Calculated properties

Task: estimate the DFT-LDA result for Y3GaSe2 (space group Immm).
Answer: density of states within about 0.2 eV of the Fermi level 0.247 states/eV per atom

Task: estimate the GW (G₀W₀@r²SCAN) result for Ag2SnSeTe2 (space group Cmc21).
Answer: computed smallest direct gap 0.374 eV

Q: What does HSE give for L12 CrPd3 (space group Pm-3m) (+6.75% shear strain between [110] and [001]) (remark: not the ground state)?
A: The net magnetic moment is 0.86 μB per atom.

Task: estimate the HSE result for Li2BeSnS4 (space group I-4) (same cell size and shape as Li2BeSnSe4).
Answer: computed smallest direct gap 3.386 eV

As measured, Ca2GeO4 (cunyite, Pnma) has a thermal conductivity of 0.03 W/(cm K) (298 K, Cr4+-doped laser crystal).
Task: estimate the PET-OMat-S (machine-learned potential) result for Ca2GeO4 (space group Fddd).
Answer: lowest optical phonon at the zone centre (negative if imaginary) 104.1 cm⁻¹, mean lattice thermal conductivity at 300 K 5.448 W/(m K) and mean lattice thermal conductivity at 300 K with a single isotope of each element 5.493 W/(m K)

Q: What does AM05 give for Hf2SeS (space group Imma)?
A: The formation energy is -1.24 eV per atom.

Task: estimate the r²SCAN result for NbTa2Mo6 (space group P-31m).
Answer: density 11.66 g/cm³, mean distance to the nearest neighbour 2.755 Å, lattice constant a 7.811 Å, lattice constant c 2.778 Å and mean distance from the Nb site to its 14 nearest neighbours 2.949 Å

Task: estimate the GGA-PBEsol result for SnSi7 (space group I-42m) (under 4 GPa).
Answer: volume 20.6 Å³ per atom

Task: estimate the vdW-DF2 result for AsGaO2S (space group P4mm) (remark: without LO-TO splitting).
Answer: highest zone-center phonon frequency 519 cm⁻¹

Task: estimate the EAM (force field) result for Pt4AgTiCu4 (space group Pmmm) (under 10 GPa) (remark: without LO-TO splitting).
Answer: highest zone-center phonon frequency 284 cm⁻¹

Q: What does r²SCAN+D3(BJ) give for Mg3Zn2Se5 (space group I-4m2)?
A: The hole mass (harmonic mean over directions) is 0.462 m_e.

Task: estimate the r²SCAN result for Hf2Mn3Fe (space group R-3m) (uniaxial ε_[0001] = +2%, ε⊥ = 0).
Answer: net magnetic moment 0.92 μB per atom

Task: estimate the rVV10 result for Mo2SSeTe2 (space group R3m) ((0001) in-plane biaxial strain of +2.4%, no out-of-plane cell relaxation).
Answer: energy relative to the unstrained cell 14.29 meV/atom and mean in-plane stress, positive in tension 3.970 GPa

Task: estimate the DFT-LDA result for Ba4SeS2Te (space group Pmmm).
Answer: computed smallest direct gap 1.660 eV

Task: estimate the GGA-PBEsol result for CdZn5S4Te2 (space group Cm) (remark: doubtful).
Answer: static dielectric constant 10.3

Task: estimate the r²SCAN result for CsInBr2 (space group R-3m).
Answer: lattice constant a 4.955 Å, lattice constant c 23.92 Å, density 3.991 g/cm³ and mean distance to the nearest neighbour 3.432 Å